Calculated properties

r2SCAN+rVV10, with independent particles run on Ta3MoS8 in No. 8 finished: optical constant k of the film at 365 nm = 1.14, n (film, λ = 365 nm) = 3.38